{"formula": "Nb₃WTa₂C₃N₃", "sg": "P31m, trigonal", "xc": "PBEsol", "formation energy [eV/atom]": -0.9}
{"formula": "hexagonal niobium disilicide(0001) surface", "case": "4.4 Å thick film", "xc": "PBEsol", "work function [eV]": 4.4, "experimental value": "NbSi2 (P6222): work function 4.19 eV (298 K)"}
{"formula": "silicon dioxide", "case": "slab model of the (110) surface, about 9 Å thick, with selenium in place of the outermost oxygen", "xc": "PBEsol", "remark": "doubtful", "density of states within about 0.2 eV of the Fermi level [states/eV per atom]": 0.131}
{"formula": "Zn₄CdSe₃Te₂(112̄0) surface", "sg": "R3m, rhombohedral", "case": "6.2 Å thick film", "xc": "PBEsol", "electron affinity [eV]": 3.7}
{"formula": "TiNbGe2Si2", "sg": "C2", "case": "(100) surface, 8.6 Å film", "xc": "MACE-MPA-0 (machine-learned potential)", "surface energy [J/m2]": 1.7}
{"formula": "TiWO₄", "sg": "Cmmm, orthorhombic", "xc": "PBEsol", "volume [Å³/atom]": 11}
{"formula": "HfBa₂O₄", "sg": "I4/mmm, tetragonal", "xc": "HSE06@PBE", "calculated band gap [eV]": 5.0}
{"formula": "Ag3Cu3Sn2", "sg": "Pmm2", "xc": "r²SCAN", "density of states within about 0.4 eV of the Fermi level [states/eV per atom]": 0.251}
{"formula": "aluminum nitride(101̄0) surface", "case": "13.5 Å thick film", "xc": "LDA", "ionization energy [eV]": 5.9, "experimental value": "AlN (P63mc): ionisation energy 9.5 eV (air-exposed epitaxial film, unchanged after sputter and anneal, synchrotron ARUPS)"}
{"formula": "Ni2AlSb", "sg": "Pmn21", "case": "(100) surface, 3.9 Å film", "xc": "PBE", "surface energy [J/m2]": 1.2}
{"formula": "Mo₂W(100) surface", "sg": "Fmmm, orthorhombic", "case": "6.3 Å thick film", "xc": "r²SCAN", "work function [eV]": 3.9}
{"formula": "Au", "sg": "Im-3m", "case": "(111) surface, 17.8 Å film", "xc": "PBE", "density of states within about 0.2 eV of the Fermi level [states/eV per atom]": 0.256}